* ilmenite NaBiO3 in R-3: G0W0 with the Bethe-Salpeter equation (from r²SCAN) lowest G₀W₀-BSE excitation energy at Q = 0 2.90 eV, theoretical exciton binding energy Eb accounted for in the optical band gap 0.46 eV
* NaLuS2 in R-3m: G0W0 with the Bethe-Salpeter equation (from r²SCAN) lowest G₀W₀-BSE excitation energy at Q = 0 4.57 eV, theoretical exciton binding energy Eb accounted for in the optical band gap 0.49 eV
* ilmenite-type magnesium metastannate: G0W0 with the Bethe-Salpeter equation (from r²SCAN) lowest G₀W₀-BSE excitation energy at Q = 0 5.25 eV, theoretical exciton binding energy Eb accounted for in the optical band gap 0.34 eV
* tetragonal hafnium germanate (HfGeO4) in I4_1/a: G0W0 with the Bethe-Salpeter equation (from r²SCAN) lowest G₀W₀-BSE excitation energy at Q = 0 6.42 eV, theoretical exciton binding energy Eb accounted for in the optical band gap 0.55 eV
* K2SnP2 in Ibam: G0W0 with the Bethe-Salpeter equation (from r²SCAN) lowest G₀W₀-BSE excitation energy at Q = 0 2.13 eV, theoretical exciton binding energy Eb accounted for in the optical band gap 0.56 eV
* rhombohedral TlGe3SbTe5 in R3m: G0W0 with the Wannier-Mott model (from r²SCAN) (remark: with the binding by the Wannier-Mott model) lowest G₀W₀-BSE excitation energy at Q = 0 0.79 eV
* rhombohedral Bi6MoO12 (bismuth molybdenum oxide) in R-3: G0W0 with the Bethe-Salpeter equation (from r²SCAN) lowest G₀W₀-BSE excitation energy at Q = 0 2.76 eV, theoretical exciton binding energy Eb accounted for in the optical band gap 0.30 eV
* rhombohedral SrSn3Se4 (strontium tin selenide) in R-3m: G0W0 with the Wannier-Mott model (from r²SCAN) lowest G₀W₀-BSE excitation energy at Q = 0 0.62 eV